DFT results

compound & symmetry & system & method & result \\
\hline
Ru$_{2}$RhNi & P2/m, no. 10 & external pressure of 5 GPa & PBE & density of states within about 0.2 eV of the Fermi level 1.284 states/eV per atom; mean Fermi velocity 3.662 10⁵ m/s \\
Ru$_{11}$Rh & Amm2, no. 38 & -2.4% (010) biaxial strain & r2SCAN & density of states within about 0.4 eV of the Fermi level 0.771 states/eV per atom; mean in-plane stress, positive in tension -18.08 GPa \\